First-principles data

binary-encounter-Bethe (BEB) theory on G0W0 levels//ωB97X-D3(BJ) run on gaseous Ti(CH2SiMe3)Cl3, name: trichloro(trimethylsilylmethyl)titanium (remark: not checked against measurements) finished: total electron-impact ionization cross section at 12 eV = 0.458 Å², total electron-impact ionization cross section at 15 eV = 3.90 Å², total electron-impact ionization cross section at 20 eV = 11.2 Å², total electron-impact ionization cross section at 30 eV = 21.0 Å², total electron-impact ionization cross section at 50 eV = 28.3 Å², total electron-impact ionization cross section at 70 eV = 29.5 Å²
binary-encounter-Bethe (BEB) theory on G0W0 levels//ωB97X-D3(BJ) run on gaseous ZnH2, name: zinc dihydride (remark: not checked against measurements) finished: total electron-impact ionization cross section at 12 eV = 0.186 Å², total electron-impact ionization cross section at 15 eV = 0.781 Å², total electron-impact ionization cross section at 20 eV = 1.70 Å², total electron-impact ionization cross section at 30 eV = 2.93 Å², total electron-impact ionization cross section at 50 eV = 3.86 Å², total electron-impact ionization cross section at 70 eV = 4.07 Å²
binary-encounter-Bethe (BEB) theory on G0W0 levels//ωB97X-D3(BJ) run on gaseous SnCl3(NCO), name: trichloro(isocyanato)tin (remark: not checked against measurements) finished: total electron-impact ionization cross section at 12 eV = 0.0157 Å², total electron-impact ionization cross section at 15 eV = 1.63 Å², total electron-impact ionization cross section at 20 eV = 5.60 Å², total electron-impact ionization cross section at 30 eV = 11.3 Å², total electron-impact ionization cross section at 50 eV = 16.1 Å², total electron-impact ionization cross section at 70 eV = 17.1 Å²
binary-encounter-Bethe (BEB) theory on G0W0 levels//ωB97X-D3(BJ) run on gaseous NbF5(SMe2), name: (dimethyl sulfide)pentafluoroniobium (remark: not checked against measurements) finished: total electron-impact ionization cross section at 12 eV = 0.161 Å², total electron-impact ionization cross section at 15 eV = 0.832 Å², total electron-impact ionization cross section at 20 eV = 4.28 Å², total electron-impact ionization cross section at 30 eV = 10.3 Å², total electron-impact ionization cross section at 50 eV = 16.2 Å², total electron-impact ionization cross section at 70 eV = 18.3 Å²
binary-encounter-Bethe (BEB) theory on G0W0 levels//ωB97X-D3(BJ) run on gaseous CrO2Me2, name: dimethyldioxochromium (remark: not checked against measurements) finished: total electron-impact ionization cross section at 12 eV = 0.144 Å², total electron-impact ionization cross section at 15 eV = 1.14 Å², total electron-impact ionization cross section at 20 eV = 3.88 Å², total electron-impact ionization cross section at 30 eV = 7.85 Å², total electron-impact ionization cross section at 50 eV = 11.5 Å², total electron-impact ionization cross section at 70 eV = 12.6 Å²
binary-encounter-Bethe (BEB) theory on G0W0 levels//ωB97X-D3(BJ) run on gaseous GaO(OH), name: hydroxooxogallium (remark: not checked against measurements) finished: total electron-impact ionization cross section at 12 eV = 0.267 Å², total electron-impact ionization cross section at 15 eV = 0.995 Å², total electron-impact ionization cross section at 20 eV = 2.32 Å², total electron-impact ionization cross section at 30 eV = 4.19 Å², total electron-impact ionization cross section at 50 eV = 6.07 Å², total electron-impact ionization cross section at 70 eV = 6.69 Å²
binary-encounter-Bethe (BEB) theory on G0W0 levels//ωB97X-D3(BJ) run on gaseous CoO2, name: cobalt dioxide (remark: not checked against measurements; a ground state's spin is unsure; spin-contaminated) finished: total electron-impact ionization cross section at 12 eV = 0.0368 Å², total electron-impact ionization cross section at 15 eV = 0.632 Å², total electron-impact ionization cross section at 20 eV = 1.90 Å², total electron-impact ionization cross section at 30 eV = 3.71 Å², total electron-impact ionization cross section at 50 eV = 5.58 Å², total electron-impact ionization cross section at 70 eV = 6.29 Å²
binary-encounter-Bethe (BEB) theory on G0W0 levels//ωB97X-D3(BJ) run on gaseous OsOF4, name: tetrafluorooxoosmium (remark: not checked against measurements) finished: total electron-impact ionization cross section at 12 eV = 0.0406 Å², total electron-impact ionization cross section at 15 eV = 0.212 Å², total electron-impact ionization cross section at 20 eV = 1.64 Å², total electron-impact ionization cross section at 30 eV = 4.89 Å², total electron-impact ionization cross section at 50 eV = 8.37 Å², total electron-impact ionization cross section at 70 eV = 9.83 Å²